Crystal & System & Functional & Remark & NQCC C_Q for ¹⁷O [MHz] & Asymmetry parameter η of the electric field gradient tensor \\
\hline
amorphous InGaZnO4 of low density (4.75 g/cm³) & O atom (neighbours Zn at 1.96 Å (which has 4 O), Zn at 2.03 Å (4 O), In at 2.08 Å (3 O), Zn at 2.22 Å (5 O); 3.09 Å from the defect) at an O vacancy holding one H (charge +1; as H on metal; the missing O was bonded to 1 In, 1 Ga and 1 Zn; nearest metals In at 2.0 Å, Zn at 2.0 Å, Ga at 3.4 Å, In at 3.6 Å and Zn at 4.1 Å) & HSE06 on r2SCAN geometries & such values missed their lab check; a learned potential made the glass; the sign means little, as η is near 1 & 2.91 & 0.95 \\